Calculated properties

compound  symmetry  theory  remark  enthalpy of formation [eV atom⁻¹]
scandium ruthenium iridium phosphide Sc3RuIr2P3  Amm2, orthorhombic  vdW-DF-C09  doubtful: it includes the strain energy of another functional's geometry  -1.27
AlGaHfMoO8  Cm, monoclinic  PBEsol  -  -2.53